Calculated properties

WKO3 (space group P6_3/mmc); r2SCAN; energy of formation: -2.19 eV/atom
Rh2AcSi2 (space group P2_1/c); r2SCAN; energy of formation: -1.07 eV/atom